DFT results

crystal & case & theory & remark & +1/0 trap level above the valence band edge of 4H-SiC [eV] & 0/-1 trap level above the valence band edge of 4H-SiC [eV] \\
\hline
C on Si's site with added H near the interface of nitrided SiO2 on 4H-SiC(11-20) & 0.9 Å into the 4H-SiC from interface 1 & TASK & one site in one model; the passivant doesn't stay bonded at the defect; the same calculation in HSE06 missed its lab check & 1.94 & 1.96 \\